Calculated properties

diamond cubic Si (Fd-3m), S on Si's site next to interstitial F, charge +1, C1 symmetry, local vibrational mode: the only one, mainly a stretch of Si-F by PBEsol at r2SCAN's lattice => harmonic wavenumber (64-site cell, one k-point) 782 cm-1
hydroxylated α-cristobalite SiO2(101) (single silanols, 4.9 OH/nm²), band of the bend of OH bonded to Si (the 2nd highest in wavenumber of 3 such; one mode per cell) at the reacting site after the step Mo(CO)6 → Mo(CO)5* + CO, computational cell 1.6 nm² in area by r2SCAN+rVV10 (remark: such values missed their lab check in r2SCAN+rVV10; the product may have lower forms) => harmonic wavenumber 877 cm-1, harmonic wavenumber with D in place of H 647 cm-1
β-Si3N4(0001) functionalized with NH2 at 6.0/nm² and NH at 6.0/nm², gain peak (mostly the bend of NH bonded to two Si) in the infrared difference spectrum (after less before, reacting groups only, field normal to the surface, 20 cm-1 line width) of the step N-H* + SiMe3Cl → N-SiMe3* + HCl, computational cell 1.5 nm² in area by r2SCAN+rVV10 (remark: such values missed their lab check in r2SCAN+rVV10; the product may have lower forms) => harmonic wavenumber 1273 cm-1